First-principles data

Within r²SCAN+rVV10, trigonal KLi2AcSb2 (P-3m1, trigonal) is found to have an antimony 5s band centre (filled states only, valence band top at zero) of -8.17 eV, a Sb 5p orbital occupancy per atom of 4.3 and an antimony 5p band centre (filled states only, valence band top at zero) of -1.31 eV. BaSbO2Cl (Cmcm) was studied in r²SCAN + spin-orbit coupling, where its r2SCAN band gap with spin-orbit coupling equals 3.31 eV. monoclinic C11H22INO2 (P2_1, monoclinic) was studied in r²SCAN+rVV10 shifted to the HSE06 gap, where its real part of the refractive index for E ∥ b at 589 nm equals 1.67, its principal refractive index at 589 nm (20° from a) equals 1.68 and its index of refraction at 589 nm for light polarized 40° from the c-axis equals 1.69. Within DFT (r2SCAN), orthorhombic BaAuGa2Si (Imm2, orthorhombic) is found to have a volume-normalised absorption cross-section of a small spherical particle in water over 400–700 nm of 13 μm²/μm³ and a volume-normalised absorption cross-section of a small spherical particle in water over 700–1350 nm of 6.4 μm²/μm³. cubic HfZrAl4 (F-43m, cubic) was studied in DFT (r2SCAN) (remark: metallic, and in good metals electrons carry most of the heat), where its electron thermal conductivity ke at room temperature (WF law) equals 24 W/(m·K), its Pugh's ratio B/G equals 1.18, its longitudinal sound velocity equals 6.64 km s⁻¹, its vt equals 4.19 km s⁻¹, its Debye-averaged speed of sound equals 4.61 km s⁻¹, its characteristic Debye temperature Θ equals 530 K and its minimum lattice thermal conductivity κ_min equals 1.2 W/(m·K). tetragonal EuAgSeF (P4/nmm, tetragonal) was studied in DFT (r2SCAN), where its worst-axis ρ0λ equals 453 ×10⁻¹⁶ Ω m² and its transport spin polarization equals 15 %. Within DFT (r2SCAN), rhombohedral Ti4C2ON (R-3m, rhombohedral) is found to have a calculated band gap Eg of 0.00 eV. Within r²SCAN+rVV10, monoclinic LiAg2CeCl8 (P2/m, monoclinic) is found to have an average volume per atom of 24.5 A^3/atom. monoclinic Cs2Rb3F5 (C2/m, monoclinic) was studied in DFT (r2SCAN), where its r2SCAN gap without SOC equals 5.97 eV. Within DFT (r2SCAN), monoclinic Mg5Zn12Ga2 (C2/m, monoclinic) is found to have a Zn 3d orbital occupancy per atom of 10, a centroid of the occupied Zn 3d PDOS (EF = 0) of -7.82 eV, a Ga 4s orbital occupancy per atom of 1.6, a centroid of the occupied Ga 4s PDOS (EF = 0) of -6.39 eV, a Ga 4p orbital occupancy per atom of 3.2 and a centroid of the occupied Ga 4p PDOS (EF = 0) of -3.71 eV. Na6CdCl8 (Fm-3m) was studied in DFT (r2SCAN), where its me* equals 0.53 m_e. Within hybrid DFT (HSE06), trigonal Hf2CoCuSn2 (P3m1, trigonal) is found to have a calculated band gap including spin-orbit coupling of 0.00 eV. orthorhombic V11Co (Immm, orthorhombic) was studied in DFT (r2SCAN) (remark: metallic, and in good metals electrons carry most of the heat), where its Pugh's ratio B/G equals 4.07, its longitudinal sound velocity equals 6.14 km s⁻¹, its vt equals 2.64 km s⁻¹, its Debye-averaged speed of sound equals 2.98 km s⁻¹, its characteristic Debye temperature Θ equals 379 K and its minimum lattice thermal conductivity κ_min equals 1.2 W/(m·K). monoclinic ZnSb (P2_1/c, monoclinic) was studied in r²SCAN+rVV10, where its elastic stiffness constant C11 equals 113 GPa, its elastic stiffness constant C12 equals 9.1 GPa, its elastic stiffness constant C13 equals 47.5 GPa, its elastic stiffness constant C22 equals 94.3 GPa, its elastic stiffness constant C23 equals 24.9 GPa and its elastic stiffness constant C33 equals 96.2 GPa. monoclinic Sn2GeTe3 (Pm, monoclinic) was studied in r²SCAN+rVV10 shifted to the HSE06 gap, where its real part of the refractive index for E ∥ b at 589 nm equals 4.50, its principal refractive index at 589 nm (42° from a) equals 4.44 and its index of refraction at 589 nm for light polarized 40° from the c-axis equals 5.20. trigonal CdHfCl6 (P-31c, trigonal) was studied in hybrid DFT (HSE06), where its calculated band gap Eg equals 5.06 eV.